Computed values

Crystal & Symmetry & Method & Remark & Energy of mixing from Pt3ZnO6 and Pt3ZnS6 in the Cmmm structure [meV/atom] \\
\hline
Pt3ZnS5O & Amm2 & r²SCAN & doubtful: it includes the strain energy of another functional's geometry & 29.72 \\